DFT results

r2SCAN meta-GGA gives Fe8Mo3Zr (No. 156) a first-neighbor distance r(Fe–Fe) of 2.40 angstrom, a first-neighbor distance r(Mo–Fe) of 2.72 angstrom and a first-neighbor distance r(Zr–Fe) of 2.85 angstrom.
r2SCAN+rVV10 predicts that C16H24N6O8 (No. 2) has a first-neighbor distance r(H–O) of 1.02 angstrom, a first-neighbor distance r(H–N) of 1.03 angstrom, a first-neighbor distance r(C–H) of 1.07 angstrom, a first-neighbor distance r(C–O) of 1.23 angstrom, a first-neighbor distance r(N–N) of 1.33 angstrom and a first-neighbor distance r(C–N) of 1.35 angstrom.